Computed values

When BaY2S4 [Pnma] (calculated at 300 K) is calculated with r2SCAN+rVV10, the phonon frequency at which cumulative κ_lat reaches 50% of the total is 48 1/cm and the phonon frequency at which cumulative κ_lat reaches 90% of the total is 123 1/cm.

When CrSnS3 [R-3] is calculated with r2SCAN+rVV10 and HSE06, the ω_LO,max is 359 1/cm.

We ran r2SCAN+rVV10 on RbTbS2 [R-3m] (calculated at 600 K) and found that its size of cubic forces relative to harmonic forces in per cent for classical thermal motion is 29, its 4ph percentage of the scattering rate of heat-carrying modes is 18 and its tunnelling contribution as a percentage of thermal conductivity is 5.

We ran r2SCAN on Ba4InNbO8 [Cmmm] and found that its mean longitudinal optical phonon energy is 58 meV.

We ran r2SCAN and HSE06 on BaBiRuO6 [P312] and found that its electronic dielectric constant is 5.04, its ionic permittivity is 10.1, its refractive index (RI) is 2.24, its birefringence δ is 0.608, its reflectivity below the band gap is 0.147 and its optical polarizability is 20.1 Å³ per formula unit.

We ran HSE06 on Ca3ZnMnO6 [R-3c] and found that its electronic dielectric constant is 4.16, its refractive index (RI) is 2.04, its birefringence δ is 0.119, its reflectivity below the band gap is 0.117 and its optical polarizability is 15.6 Å³ per formula unit.

When indium(II) oxide (InO) [I4/mmm] (calculated at 600 K) is calculated with r2SCAN, the phonon frequency at which cumulative κ_lat reaches 50% of the total is 53 1/cm and the phonon frequency at which cumulative κ_lat reaches 90% of the total is 181 1/cm.

We ran HSE06 + SOC on free holes in MgZn2F6 [P4_2/mnm] and found that its Seebeck coefficient α for a doping density of 1e+18/cm³ at 900 K is 861 uV/K, its Seebeck coefficient α for a doping density of 1e+19/cm³ at 900 K is 663 uV/K, its Seebeck coefficient α for a doping density of 1e+20/cm³ at 900 K is 464 uV/K and its Seebeck coefficient α for a doping density of 1e+21/cm³ at 900 K is 266 uV/K.

We ran r2SCAN+rVV10 on WMoTeSeS2 [P3m1] (calculated at 600 K) (remark: metallic, and in good metals electrons carry most of the heat; the lattice part leaves out scattering by electrons, so may be too high) and found that its grain-interior phonon thermal conductivity parallel to a at 100 nm grain size is 18 W/(m K), its lattice thermal conductivity along the b axis within a single 100 nm grain is 18 W/(m K) and its c-axis lattice thermal conductivity of a single 100 nm grain is 0.17 W/(m K).

When Sr2Cu2ZrS5 [C2/m] is calculated with HSE06, the electronic dielectric constant is 6.65, the refractive index (RI) is 2.58, the birefringence δ is 0.285, the reflectivity below the band gap is 0.195 and the optical polarizability is 32.3 Å³ per formula unit.

When holes in ZnSnTeO6 [P321] is calculated with HSE06 + SOC, the Seebeck coefficient α for a doping density of 1e+18/cm³ at 300 K is 709 uV/K, the Seebeck coefficient α for a doping density of 1e+19/cm³ at 300 K is 512 uV/K, the Seebeck coefficient α for a doping density of 1e+20/cm³ at 300 K is 321 uV/K and the Seebeck coefficient α for a doping density of 1e+21/cm³ at 300 K is 158 uV/K.

We ran r2SCAN+U on VSb2O5 [Pnma] (at 600 K) and found that its grain-interior phonon thermal conductivity parallel to a at 100 nm grain size is 2.3 W/(m K), its lattice thermal conductivity along the b axis within a single 100 nm grain is 1.1 W/(m K) and its c-axis lattice thermal conductivity of a single 100 nm grain is 0.63 W/(m K).